Calculated properties

transition-state theory on PBEsol with r2SCAN+rVV10's prefactor gives a single Na adatom on bare InAs(110) (remark: the same calculation in r2SCAN+rVV10 missed its lab check on barriers) a site-to-site jump frequency per path along the second-easiest direction at 25 °C of 410 s⁻¹, a site-to-site jump frequency per path along the second-easiest direction at 100 °C of 40000 s⁻¹, a site-to-site jump frequency per path along the second-easiest direction at 250 °C of 7.2e+06 s⁻¹ and a site-to-site jump frequency per path along the second-easiest direction at 400 °C of 1.3e+08 s⁻¹.